Calculated properties

DFT (LDA) run on NbTa₂C₃ (10-10) [P-3m1], 8.1 Å thick film finished: average nearest-neighbor distance ⟨d_NN⟩ = 2.061 angstrom, distance between the top and bottom atomic planes of the slab = 6.900 angstrom, minimum atomic pair distance r_min = 1.982 angstrom
DFT-PBE run on VSn2 [Fddd], (010) surface, 9.5 Å film finished: average nearest-neighbor distance ⟨d_NN⟩ = 2.653 angstrom, distance between the top and bottom atomic planes of the slab = 8.391 angstrom, minimum atomic pair distance r_min = 2.426 angstrom
DFT-PBEsol run on Nb2WMo [Cmmm], (010) surface, 6.8 Å film finished: average nearest-neighbor distance ⟨d_NN⟩ = 2.718 angstrom, distance between the top and bottom atomic planes of the slab = 4.628 angstrom, minimum atomic pair distance r_min = 2.673 angstrom
DFT-PBE run on CsI, film, in (110) orientation,, ca. 10 Å thick, outermost cesium exchanged for rubidium finished: average nearest-neighbor distance ⟨d_NN⟩ = 3.907 angstrom, thickness between the outermost atoms = 6.447 angstrom, first-neighbor distance from a substitutional site to the film's host atoms = 3.834 angstrom
DFT-PBEsol run on valentinite (Sb₂O₃), (0 0 1) slab, 10.8 Å thick film finished: average nearest-neighbor distance ⟨d_NN⟩ = 2.015 angstrom, distance between the top and bottom atomic planes of the slab = 10.29 angstrom, minimum atomic pair distance r_min = 1.963 angstrom
PBE+D3(BJ) run on SnSSe [P3m1], nanosheet, 3L finished: average nearest-neighbor distance ⟨d_NN⟩ = 2.638 angstrom, thickness between the outermost atoms = 14.95 angstrom, mean layer spacing = 5.936 angstrom
DFT-PBE run on Si₂CGe (1 1 0) [Pmc2₁], 6.0 Å thick film finished: average nearest-neighbor distance ⟨d_NN⟩ = 1.974 angstrom, distance between the top and bottom atomic planes of the slab = 4.835 angstrom, minimum atomic pair distance r_min = 1.782 angstrom
DFT-PBE run on CrCoSi₂ (0 0 1) [P2₁], 4.6 Å thick film finished: average nearest-neighbor distance ⟨d_NN⟩ = 2.336 angstrom, distance between the top and bottom atomic planes of the slab = 3.290 angstrom, minimum atomic pair distance r_min = 2.315 angstrom